Computed values

compound  space group  system  method  remark  result
monoclinic ZrO2  -  complex of oxygen-site fluorine and a fluorine interstitial, charge +1, spin 1/2, on the O site with 3 Zr at a mean 2.09 Å, about C1 symmetry, nucleus: Zr with 7 O at 2.05 to 2.27 Å, 3.53 Å from the atom with the most spin  r²SCAN on HSE06 geometries  -  C_Q(⁹¹Zr) -19.6 MHz; atomic spin population (Voronoi partitioning) -0.001 electrons
HfZrO4  Pc, no. 7  complex of hafnium-site silicon and a missing oxygen atom, polar orthorhombic phase, Hf and Zr in alternate (001) planes, charge +1, spin 1/2, on the O site with 2 Hf and 2 Zr at a mean 2.19 Å, about C1 symmetry, nucleus: Zr with 6 O at 2.06 to 2.27 Å, 3.4 Å from the atom with the most spin  DD-PBE0 on HSE06 geometries  not checked against measurements; this charge is never the stable one  C_Q(⁹¹Zr) 48.7 MHz